Computed values

Calculations on the gas-phase reaction Hf(OiPr)4 + H2O → Hf(OH)(OiPr)3 + iPrOH with transition-state theory on PBE0-D3(BJ) (remark: not checked against measurements; the saddle lies below the separated products; the reactants first form a complex; the barrier from the reactants' complex may be much higher) yield a log10(k′/s⁻¹), with k′ the pseudo-first-order rate constant at 100 Pa co-reactant and 200 °C of 1.7, a log10(k′/s⁻¹), with k′ the pseudo-first-order rate constant at 100 Pa co-reactant and 300 °C of 1.5 and a log10(k′/s⁻¹), with k′ the pseudo-first-order rate constant at 100 Pa co-reactant and 400 °C of 1.3.

With DFT (r2SCAN), we obtain for layered hexagonal (held flat) AlN with Sc on 50% of the cation sites (clamped to the wurtzite phase's (0001) plane at -3% biaxial strain, one quasi-random Al24Sc24N48 cell) (remark: not checked against measurements) a ΔE vs. wurtzite film of 284.5 meV per formula unit.

Calculations on an O atom (bonded to 3 Ga at 1.86 to 1.89 Å) in low-density amorphous InGaZnO₄ (5.53 g/cm³) (defect-free, melt-quenched sample 6) with LAK on r2SCAN geometries (remark: such values missed their lab check; a learned potential made the glass) yield a NQCC C_Q for ¹⁷O of 5.11 MHz.

Calculations on the polar Pca2₁ phase of HfO₂ with 12.5 cat.% Gd and compensating vacancies on 3.12% of O sites ((001) layer biaxially strained by -2%, one Hf₂₈Gd₄O₆₂ quasirandom cell, no configurational averaging) with DFT (LDA) (remark: not checked against measurements) yield a lattice parameter a of 5.094 Å, a b of 4.923 Å and a lattice parameter c of 5.146 Å.

With rev-vdW-DF2, we obtain for the reaction CH2N(C)CHC* → CH2NC* + CHC* on Ni-terminated δ-Ni2Si(100) (axes b < a < c) (remark: this method missed its lab check) a barrier height from the adsorbed reactant to the transition state of 0.67 eV.

With ωB97X-D3(BJ), we obtain for gaseous NbBr5 (name: niobium pentabromide) a shortest center-to-ligand Nb-Br distance of 2.401 Å, a maximum centre-to-ligand Nb–Br distance of 2.450 Å, a narrowest Br–Nb–Br angle of 90 deg and a widest Br–Nb–Br angle of 180 deg.

Calculations on SiH₃-F + H₃O⁺(aq) (acid hydrolysis, Si–F cleavage) (plus 3 explicit H2O, etchant conc. 1 M, proceeding associatively) with PBE0-D3(BJ)/SMD//B3LYP-D4 (remark: this method missed its lab check; probably too high, as the hydronium must stay beside the bond) yield a maximum Gibbs energy rise from the reactants or any minimum to a later transition state at 25 °C of 70.1 kJ/mol and a log10 of the Eyring rate constant per bond (s⁻¹) at 25 °C and 1 M etchant of 0.5.

With B3LYP-D4/C-PCM with no outer waters, we obtain for aqueous [TiOF3(OH)]²⁻ (distorted square pyramidal, singlet) a shortest Ti–F bond distance of 1.919 Å, a longest Ti–F bond length of 1.927 Å, a d(Ti–O_oxo) of 1.684 Å and a Ti–O distance to the hydroxido ligand of 1.961 Å.

With r2SCAN+rVV10 with PBEsol's Born charges and ε∞, we obtain for a rutile cell of 8 TiO₂ formula units in which silicon replaces 1 of the titanium atoms ((001) film biaxially strained by 0%, C2/m structure, indexed on the parent rutile cell with a ≤ b, single domain, clamped at constant strain, 0 K) (remark: this method missed its lab check; undoped rutile TiO2 comes out much too soft) a smallest eigenvalue of the static dielectric tensor of 78.0, an intermediate principal static relative permittivity of 91.9 and a largest principal component of the total (electronic + ionic) static dielectric tensor of 119.

Calculations on the removal of one surface atom as Ni(g) on initially clean NiSi(010) (Pnma setting, b the shortest axis) after adsorption of 28.3 H/nm² (A = 1.13 nm² per surface cell) with RPBE//r2SCAN+rVV10 (remark: not checked against measurements; a rebuilt layer, which a real surface needn't reach; an upper bound; the starting surface has a lower form) yield a minimum removal energy over the sites sampled, any ligands coming from the surface of 4.77 eV.

Calculations on Sn-alloyed polar Pca2₁ ZrO₂ with Sn on 3.12% of cation sites (zero external stress, random alloy modelled by one Zr₃₁SnO₆₄ SQS) with hybrid DFT (HSE06) (remark: not checked against measurements) yield a VRH bulk modulus of 195 GPa and a Hill-averaged shear modulus of 106 GPa.

Calculations on gaseous BH3(AsH3) with PBE0-D3(BJ) yield an electric dipole moment of 3.76 D, a highest occupied molecular orbital eigenvalue, ε_HOMO of -8.67 eV, a computed HOMO/LUMO gap, ΔEH-L of 7.98 eV, a vibrational zero-point energy of 141.3 kJ/mol, a standard molar entropy S°_m(298 K) of 275 J/(mol K) and a harmonic frequency of the strongest IR band of 2562 cm-1.

Calculations on C at the asymmetric 35.4° grain boundary (1 -4 1)/(-11 -4 5) (Σ27) in fcc Cu (lowest arrangement found, 4.92 solute atoms per nm²) with PBEsol + Landauer transport (remark: the same calculation in r2SCAN missed its lab check on pure metals' clean boundaries; a lower structure may exist) yield an excess specific resistance relative to the clean boundary of 0.429 fΩ m², a resistance-area product of 0.597 fΩ m², an average probability of electron reflection of 40.4 % and a G/A (Landauer) of 0.6761 ×10¹⁵ S/m².

Calculations on the removal of one surface atom as SiCl3(g) on Cl-saturated Si(111) (one Cl bonded to each top Si atom) after 3.5 Cl per nm² has been adsorbed (A = 1.15 nm² per surface cell) with RPBE//r2SCAN+rVV10 (remark: not checked against measurements; a rebuilt layer, which a real surface needn't reach; an upper bound) yield a minimum removal energy over the sites sampled, any ligands coming from the surface of 1.26 eV.

Calculations on the perovskite compound SrTiO₃ ((110) film clamped to the lattice of SrVO3, space group Imm2, pseudocubic axes a ≤ b) with DFT (PBEsol) (remark: not checked against measurements; functionals disagree on whether it's polar; omits the quantum motion that keeps real SrTiO3 non-polar) yield an average polar displacement of Ti along a of 0.035 Å, a mean polar off-centring of titanium along the b axis of 0.035 Å and an average polar shift of Ti in the c direction of 0.000 Å.

Calculations on arsenic on an indium site at an antiphase domain boundary lying on (110) in InP (F-43m) (after a lateral shift from the ideal structure, charge state 0) with PBEsol on r2SCAN geometries (remark: not checked against measurements) yield a segregation energy at the site closest to the fault plane (negative = bound) of -0.508 eV.